## Ta2Co (space group I4/mcm, tetragonal), In(Ta) center, sublattice concentration 1/16
r²SCAN+SOC results
remark: doubtful: it includes the strain energy of another functional's geometry
energy of substitution: 1.02 eV

## palladium silicide (Pd2Si) (space group P31m, trigonal), Pt(Pd) center (4-fold site), sublattice concentration 1/18
GGA-PBEsol results
energy of substitution: -0.06 eV

## La9Al3O2 (space group P-3m1, trigonal), C(O) center, sublattice concentration 1/4
HSE results
energy of substitution: 4.89 eV

## Y3Ag3SnSe8 (space group R-3m, rhombohedral), Pb(Ag) center, sublattice concentration 1/6
HSE results
remark: doubtful: it includes the strain energy of another functional's geometry
energy of substitution: -0.59 eV

## Sc2ZrNi4Si4 (space group Immm), Ga substituting for Si (6-fold site), 1 in 16
r²SCAN results
energy of substitution: 0.95 eV

## L12 Pt3In, Rh(In) center, sublattice concentration 1/8
LAK results
remark: doubtful: it includes the strain energy of another functional's geometry
energy of substitution: 2.22 eV

## Sr4BiTe3 (space group Pm-3m, cubic), S(Te) center, sublattice concentration 1/12
TM results
remark: doubtful: it includes the strain energy of another functional's geometry
energy of substitution: -0.53 eV

## MgPt7Sb2P2 (space group C2/m, monoclinic), Bi(Sb) center, sublattice concentration 1/8
GGA-PBEsol results
energy of substitution: 0.28 eV

## CdZn2Se2Te (space group Cm), Cl substituting for Se (next to 4 Zn), 1 in 12
DFT-LDA results
remark: doubtful: it includes the strain energy of another functional's geometry
energy of substitution: 0.94 eV

## TaIr3Al2 (space group P4/mmm, tetragonal), In(Al) center, sublattice concentration 1/8
GGA-PBEsol results
energy of substitution: 2.48 eV

## Ga2AlAs3 (space group R3), Cd substituting for Al (site 2 of 2), 1 in 4
r²SCAN+D3(BJ)-ATM results
energy of substitution: 1.64 eV

## δ′-dititanium nitride, Bi(Ti) center, sublattice concentration 1/20
r²SCAN+SOC results
remark: doubtful: it includes the strain energy of another functional's geometry
energy of substitution: 5.47 eV

## BaScP2O8 (space group P-3m1, trigonal), Si(P) center, sublattice concentration 1/6
PET-OMat-S (machine-learned potential) results
energy of substitution: 1.64 eV

## Ca2RhPdSn4 (space group Amm2), Mn substituting for Rh, 1 in 4
GGA-PBEsol results
energy of substitution: 1.84 eV

## CoWP2 (space group P63/mmc, hexagonal), Al(Co) center, sublattice concentration 1/8
r²SCAN-L results
remark: doubtful: it includes the strain energy of another functional's geometry
energy of substitution: 1.28 eV

## Ti2AlC MAX phase (space group P63/mmc, hexagonal), Sb(Al) center, sublattice concentration 1/8
GGA-PBEsol results
energy of substitution: -0.70 eV

## Fr2AsCl5 (space group I4mm, tetragonal), Te(Cl) center (site 2 of 2), sublattice concentration 1/20
HSE results
energy of substitution: 2.68 eV

## 211 MAX phase Ta2AlC, Cu(Al) center, sublattice concentration 1/8
GGA-PBEsol results
energy of substitution: 1.14 eV

## β-gallium(III) nitride, Cl(N) center, sublattice concentration 1/16
SevenNet-l3i5 (machine-learned potential) results
energy of substitution: 2.16 eV

## PtAu3 (space group P-6m2), Co substituting for Pt, 1 in 9
r²SCAN results
remark: doubtful: the run may have ended in a false, metastable or unconverged electronic or spin state
energy of substitution: 0.47 eV

## Hg6SSe2Te3 (space group P1, triclinic), I(Te) center (site 1 of 3), sublattice concentration 1/9
PET-OMat-S (machine-learned potential) results
energy of substitution: -0.42 eV

## CaHBr2 (space group P-1, triclinic), I(Br) center (site 2 of 2), sublattice concentration 1/16
WC results
remark: doubtful: it includes the strain energy of another functional's geometry
energy of substitution: 0.55 eV

## Pd2Al (space group Pnma, orthorhombic), Fe(Pd) center (site 2 of 2), sublattice concentration 1/16
vdW-DF2 results
remark: doubtful: it includes the strain energy of another functional's geometry
energy of substitution: 1.23 eV

## Hg2PoTe (space group P4/mmm, tetragonal), Sn(Po) center, sublattice concentration 1/8
PET-MAD-S 1.6 (machine-learned potential) results
energy of substitution: 0.39 eV